| Formula | Method | Remark | Result |
|---|---|---|---|
| ZrMo2/3C-SiC(110) stack | r2SCAN with HSE06 band edges | this method failed its lab check | n-SBH 0.40 eV; p-SBH 1.82 eV |
| film of tetragonal TiAl(110) on monoclinic Li3TaO4(010) | r2SCAN+rVV10 with HSE06 band edges | this method failed a lab check: a barrier's change between two metals on one substrate | n-SBH 1.24 eV; p-SBH 4.92 eV |
| ScGe/F-terminated diamond(110) stack | r2SCAN with HSE06 band edges | this method failed its lab check | n-SBH 1.18 eV; p-SBH 4.11 eV |
| film of orthorhombic MoP2(010) on orthorhombic AlInN2(100) [wurtzite (11-20)] | r2SCAN+rVV10 with HSE06 band edges | this method failed a lab check: a barrier's change between two metals on one substrate | n-SBH 0.68 eV; p-SBH 1.83 eV |
| Zr5Ge3/InGaP2(110) stack | r2SCAN with HSE06 band edges | this method failed its lab check | n-SBH 0.87 eV; p-SBH 0.86 eV |
| film of hexagonal TaGe2(0001) on rhombohedral Ga2O3(0001) | r2SCAN+rVV10 with HSE06 band edges | this method failed a lab check: a barrier's change between two metals on one substrate | n-SBH 1.04 eV; p-SBH 3.59 eV |
| ZrAg/SiGe(110) stack | r2SCAN with HSE06 band edges | this method failed its lab check | n-SBH 0.49 eV; p-SBH 0.54 eV |
| Sn(100) bonded to bixbyite-structured In2O3(110) | r2SCAN+rVV10 with HSE06 band edges | - | n-SBH -0.17 eV |
| P4/mmm Sr2Nb5O9(001) on F-43m CdS(100) | r2SCAN+rVV10 with HSE06 band edges | this method failed a lab check: a barrier's change between two metals on one substrate | n-SBH -0.25 eV; p-SBH 2.36 eV |
| LaZn4 on GaN(10-10) | r2SCAN with HSE06 band edges | this method failed its lab check | n-SBH 1.20 eV; p-SBH 1.95 eV |
| Ga2O3/AlGaAs2 stack | r2SCAN with hybrid band edges | a learned potential made the glass; this method failed its lab check | conduction band offset (Ga2O3 relative to AlGaAs2) -0.785 eV; valence band offset (hole barrier) 3.735 eV |
| LuSi on CdS(000-1) | r2SCAN with HSE06 band edges | this method failed its lab check | n-SBH -0.23 eV; p-SBH 2.39 eV |